Calculated properties

1. Mo2VReTe8 in Imm2, neutral Te vacancy (site 4 of 4), 24-atom cell, from the pure elements: PBEsol (remark: doubtful: it includes the strain energy of another functional's geometry) formation energy 1.8 eV
2. Ge₂N₈SiZr₃ in Imm2, No. 44, neutral Siᵢ center, 28-atom supercell, elemental reference states: optB86b-vdW (remark: doubtful: it includes the strain energy of another functional's geometry) formation energy -0.9 eV
3. La5Pd2Ga in Fmmm, neutral Ga vacancy, 32-atom cell, from the pure elements: r2SCAN formation energy 2.2 eV
4. MgCd₂Zn₃S₆ (magnesium cadmium zinc sulfide) in P3m1, No. 156, neutral Mg_Zn center (site 2 of 3), 48-atom supercell, elemental reference states: r2SCAN+SOC (remark: doubtful: it includes the strain energy of another functional's geometry) formation energy -1.4 eV
5. Fe3IrSi4 in R3, neutral Si vacancy (next to 5 Fe, 2 Ir and 6 Si), 32-atom cell, from the pure elements: PBEsol formation energy 2.6 eV
6. Zr₅Pb₃Te (zirconium lead telluride) in P6₃/mcm, No. 193, neutral V_Pb center, 36-atom supercell, elemental reference states: r2SCAN formation energy 3.5 eV
7. Mg-Sc-Au-Al compound MgScAu₄Al₂ in R-3m, No. 166, neutral V_Au center (next to 4 Al, 6 Au, 1 Mg and 3 Sc), 32-atom supercell, elemental reference states: HSE06 (remark: doubtful: it includes the strain energy of another functional's geometry) formation energy 0.9 eV
8. GeSb2Te4 in Pbam, neutral Te interstitial, 28-atom cell, from the pure elements: r2SCAN+rVV10 formation energy 0.5 eV
9. AgCuBiO4 in Imma, neutral Bi-on-Cu antisite, 28-atom cell, from the pure elements: PBEsol (remark: doubtful) formation energy -0.6 eV
10. ScTi2Ir9 in P4/mmm, neutral Ti-on-Sc antisite, 48-atom cell, from the pure elements: r2SCAN formation energy -0.5 eV
11. SScSe in P-1, No. 2, neutral V_Sc center, 36-atom supercell, elemental reference states: HSE06 (remark: doubtful: it includes the strain energy of another functional's geometry) formation energy 8.4 eV
12. cubic potassium bismuthide, neutral V_Bi center, 32-atom cell, K-rich growth conditions: r2SCAN (remark: doubtful) formation energy 1.3 eV
13. Ag₂HgI₄ (silver tetraiodomercurate) in I-4, No. 82, neutral V_Ag center (site 1 of 2), 35-atom supercell, elemental reference states: PET-OMat-S+D3(BJ) (machine-learned potential) formation energy 0.5 eV
14. Ca-Au-Al compound CaAuAl in Pnma, No. 62, neutral Ca_Au center, 24-atom supercell, elemental reference states: r2SCAN formation energy 3.7 eV
15. La2Ni9Si in Cmmm, neutral Ni vacancy (site 2 of 4), 36-atom cell, from the pure elements: PET-OMat-S (machine-learned potential) formation energy 1.5 eV
16. AlC₂Hf₄Se in P-6m2, No. 187, neutral V_Se center, 32-atom supercell, elemental reference states: PET-MAD-S 1.6 (machine-learned potential) formation energy 3.7 eV
17. Ta-W-Mo compound TaWMo₂ in P4/mmm, No. 123, neutral V_Ta center, 32-atom supercell, elemental reference states: PBEsol formation energy 4.9 eV
18. ScAgSnS₄ (scandium silver tin sulfide) in Imma, No. 74, neutral V_Ag center, 28-atom supercell, elemental reference states: HSE06 (remark: doubtful: it includes the strain energy of another functional's geometry) formation energy 2.0 eV
19. MoS₂Se₂Ta in Pmc2₁, No. 26, neutral Se_S center (next to 1 Mo and 2 Ta), 24-atom supercell, elemental reference states: r2SCAN+SOC (remark: doubtful: it includes the strain energy of another functional's geometry) formation energy 0.5 eV
20. Cd₃Hg₃SeTe₅ in P1, No. 1, neutral V_Cd center (site 3 of 3), 24-atom supercell, elemental reference states: SCAN+rVV10 (remark: doubtful: it includes the strain energy of another functional's geometry) formation energy 2.5 eV
21. Ta-Nb-Al compound Ta₂NbAl₉ in I4/mmm, No. 139, neutral Al_Nb center, 48-atom supercell, elemental reference states: r2SCAN formation energy 3.5 eV
22. Ta-W-Mo compound Ta₂W₄Mo in R-3m, No. 166, neutral V_W center (next to 3 Mo, 4 Ta and 7 W), 28-atom supercell, elemental reference states: HSE06 (remark: doubtful: it includes the strain energy of another functional's geometry) formation energy 4.4 eV
23. Li₃TaO₄ (lithium orthotantalate) in P2/c, No. 13, neutral V_Li center (site 6 of 6), 48-atom supercell, elemental reference states: SCAN (remark: doubtful: it includes the strain energy of another functional's geometry) formation energy 5.5 eV
24. Mg-Ti-Pt compound MgTiPt₆ in P4/mmm, No. 123, neutral Pt_Mg center, 32-atom supercell, elemental reference states: HSE06 (remark: doubtful: it includes the strain energy of another functional's geometry) formation energy 3.2 eV
25. B₂SeTi₅ in I4/mcm, No. 140, neutral Hᵢ center, 32-atom supercell, elemental reference states: LDA (remark: doubtful: it includes the strain energy of another functional's geometry) formation energy -1.6 eV
26. Ta-V-Fe compound TaVFe₄ in F-43m, No. 216, neutral Vac_Ta center, 24-atom supercell, elemental reference states: WC (remark: doubtful: it includes the strain energy of another functional's geometry) formation energy 3.9 eV
27. Mg3Zn3S5Se in Cm, neutral S vacancy (site 2 of 3), 36-atom cell, from the pure elements: vdW-DF-cx (remark: doubtful: it includes the strain energy of another functional's geometry) formation energy 4.0 eV
28. Ge₂MoSi₆W₃ in C2/m, No. 12, neutral V_Ge center, 36-atom supercell, elemental reference states: PBEsol formation energy 2.0 eV
29. Nb-V compound NbV₂ in Fd-3m, No. 227, neutral Nb_V center, 24-atom cell, Nb-rich growth conditions: rev-vdW-DF2 (remark: doubtful: it includes the strain energy of another functional's geometry) formation energy 0.4 eV
30. Sr₂MnWO₆ (strontium manganese tungsten oxide) in P2₁/c, No. 14, neutral V_O center (site 1 of 3), 40-atom supercell, elemental reference states: r2SCAN+rVV10 (remark: not the ground state) formation energy 5.9 eV
31. hP16-WB3 in P63/mmc, neutral B vacancy, 48-atom cell, B-rich: r2SCAN formation energy 2.3 eV
32. Ac₂H₄S in R-3m, No. 166, neutral V_Ac center, 49-atom supercell, elemental reference states: PBEsol (remark: doubtful) formation energy 8.2 eV